Simulation summary

Task: estimate the r2SCAN result for Ba4CuAgAu2O8 (I4/mmm) (at 7.5 GPa) (remark: doubtful: the average over energy may be far from the value at the Fermi level itself, and can even change the other way).
Answer: density of states within about 0.4 eV of the Fermi level 0.518 states/eV per atom